At the DFT-HSE06 level, Al substituting for Zn (Al_Zn) (site 3 of 3) in Ba2PdZn4Ge3 [C222] (substitution level 1/12) shows a density of states within about 0.4 eV of the Fermi level of 0.226 states/eV per atom. At the r²SCAN+SOC level, CsPSSe2 [Immm] (remark: doubtful: it includes the strain energy of another functional's geometry) shows a formation energy of -0.74 eV/atom. According to BLYP, the Ga5P3As2(100) surface [Imm2] (slab thickness = 7.8 Å) has an ionization energy of 4.95 eV. At the HSE12s level, the ScAgSe2(001) surface [P2_12_12_1] (slab thickness = 13.1 Å) shows a calculated smallest direct gap of 1.958 eV. According to DFT (LDA), the (101) surface of Cu2PSe4 [I-42m] (9.7 Å film) has a calculated band gap of 0.00 eV. At the DFT-r2SCAN level, In2Ga3P4As [Imm2] (remark: doubtful: it includes the strain energy of another functional's geometry) shows a formation energy of -0.42 eV/atom. At the DFT-PBEsol level, the Cu2InAlS2Se2(100) surface [C2] (slab thickness = 8.3 Å) shows an ionization energy of 4.83 eV. At the DFT-HSE06 level, In substituting for Si (In_Si) (4-fold site) in La2Au4GaSi3 [C222] (substitution level 1/9) shows a density of states within about 0.4 eV of the Fermi level of 0.274 states/eV per atom. According to rev-vdW-DF2, the CrRu2(100) surface [Pnma] (slab thickness = 7.7 Å) has a density of states within about 0.2 eV of the Fermi level of 1.211 states/eV per atom. According to DFT-HSE06, Fe5Ge [P-3m1] has a density of states within about 0.2 eV of the Fermi level of 0.279 states/eV per atom, a spin polarisation near the Fermi level of -19.40 % and a largest spin moment on one atom of 2.958 μB. At the DFT-PBEsol level, Zr2CuS4 [I4_1/amd] shows a density of states within about 0.4 eV of the Fermi level of 0.373 states/eV per atom. According to MACE-MPA-0 (machine-learned potential), Mn8P2Sb5As [Cm] (remark: doubtful) has a shear modulus (Hill average) of 39.28 GPa, a Young's modulus (Hill average) of 97.45 GPa, a highest zone-centre vibration of the computed cell of 251.5 cm⁻¹, an energy of mixing from Mn4PAs3 and Mn4PSb3 in the Pm structure of 34.20 meV/atom, a Poisson's ratio (Hill average) of 0.240 and a longitudinal speed of sound in a polycrystal of 4.065 km/s. At the HSE12s level, C40 MoSi2 shows a calculated widest gap near the Fermi level of 0.506 eV and a calculated gap between filled and empty levels of 0.506 eV. According to DFT-r2SCAN, the CaY2Se4(110) surface [Imma] (slab thickness = 11.6 Å) has an electron affinity of 3.46 eV. At the DFT (LDA) level, Fe substituting for vanadium (Fe_V) (site 1 of 2) in TaWV2S8 [Pmm2] (substitution level 1/4) (remark: doubtful: it includes the strain energy of another functional's geometry) shows a substitution energy of 0.79 eV. At the DFT-r2SCAN level, Pb substituting for Ag (Pb_Ag) in Cs2AgNbS4 [P-1] (substitution level 1/4) shows a substitution energy of 1.24 eV. At the DFT-r2SCAN level, the Nb2CSb(11-20) surface [R-3m] (slab thickness = 6.5 Å) shows a density of states within about 0.2 eV of the Fermi level of 0.751 states/eV per atom. At the DFT-PBEsol level, Sr3MnNi2O9 [P-3m1] (remark: doubtful) shows a highest zone-centre vibration of the computed cell of 620.4 cm⁻¹. According to HSE12, the Rh2Pt(101) surface [I4/mmm] (slab thickness = 10.5 Å) has a calculated band gap of 0.00 eV. At the SevenNet-0 (machine-learned potential) level, the Sr2CaAu(100) surface [Pnma] (slab thickness = 11.9 Å) shows a surface energy of 0.31 J/m2. At the HLE16 level, Fe2Si8As3P5 [P1] shows a median energy of the optical transitions of 3.635 eV. According to PET-OMAD-S+D3(BJ) (machine-learned potential), Cu4Mg2SiGeSe7S [Pm] has a formation energy of -0.48 eV/atom. According to TM, K3Ta2PbO9 [P-3m1] has a density of states within about 0.4 eV of the Fermi level of 0.457 states/eV per atom. According to AM05, Mg substituting for vanadium (Mg_V) in TiVO3 [R3c] (substitution level 1/8) has a calculated widest gap near the Fermi level of 0.261 eV and a calculated gap between filled and empty levels of 0.261 eV.